| crystal | space group | functional | 5d-projected electron count per Hf site in the occupied bands | 3d-projected electron count per V site in the occupied bands | band center ε_3d − EF of occupied V states [eV] | 5s-projected electron count per Te site in the occupied bands | band center ε_5s − EF of occupied Te states [eV] | 5p-projected electron count per Te site in the occupied bands |
|---|---|---|---|---|---|---|---|---|
| HfVTe₄ | P2/m | r2SCAN+rVV10 | 2.9 | 3.8 | -1.60 | 1.8 | -10.92 | 4.3 |